Computed values

CaPt2AuO6 (C2/m), B_O (3-fold site), 1 in 18; DFT-PBEsol; substitution energy E_sub: 1.24 eV
ZrSn3S5Te3 (P3m1), I_S (site 1 of 5), 1 in 15; SevenNet-l3i5 (machine-learned potential) (remark: doubtful: it includes the strain energy of another functional's geometry); substitution energy E_sub: 0.09 eV